Calculated properties

At the ωB97X-D3(BJ) level, the reactant complex of the gas-phase ligand exchange SnCl2 + SiH3N(CH3)2 → Sn(N(CH3)2)Cl + SiH3Cl (singlet) shows a scissile Sn–Cl bond distance of 2.40 Å, a Mayer bond order (MBO) of the Sn–Cl bond cleaved during the reaction of 0.84, a scissile Si–N bond distance of 1.80 Å, a Mayer bond order (MBO) of the Si–N bond cleaved during the reaction of 0.84, a distance between the Sn and N atoms that become bonded in the reaction of 2.37 Å and a Mayer bond order (MBO) of the Sn–N bond created during the reaction of 0.34.